Calculations on the (100) surface plane of triclinic Bi2B3Br3 [P1] with r²SCAN+rVV10 (remark: perhaps lowered by a distortion) yield an E_surf of 0.19 J m⁻².
Calculations on the (10-14) surface plane of trigonal CoSc2AsI2 [P3m1] (spin-unpolarized) with r²SCAN+rVV10 (remark: may be polar) yield an E_surf of 0.66 J m⁻².
With r²SCAN+U+rVV10, we obtain for the (10-11) surface plane of trigonal Mn13Ge2I24 [P-3] an E_surf of 0.20 J m⁻².
Calculations on the (210) surface plane of triclinic Li14Zn12N13 [P1] with r2SCAN yield an E_surf of 0.93 J m⁻².
With r2SCAN, we obtain for the (10-14) surface of Sc2CO [R-3m] an E_surf of 1.29 J m⁻².
With r²SCAN+rVV10, we obtain for the (001) surface of ZrSe [I41md] an E_surf of 1.64 J m⁻².
With r2SCAN, we obtain for the (010) surface plane of orthorhombic Ba6La2Al3IrO15 [Cmc21] (another termination) an E_surf of 0.83 J m⁻².
Calculations on the (11-20) surface plane of rhombohedral SrLaGaTiO6 [R3] with r2SCAN yield an E_surf of 1.28 J m⁻².
With r2SCAN, we obtain for the (10-14) surface plane of trigonal HfZrSe3S [P3m1] an E_surf of 0.42 J m⁻².
Calculations on the (201) surface plane of orthorhombic CaBe2As2 [Pnma] with r²SCAN+rVV10 (remark: may be polar) yield an E_surf of 0.89 J m⁻².
With r²SCAN+rVV10, we obtain for the (201) surface of Mo3Ga3Si2As [C2] an E_surf of 1.99 J m⁻².
With r2SCAN, we obtain for the (20-23) surface plane of hexagonal HoScOs4 [P63mc] an E_surf of 2.54 J m⁻².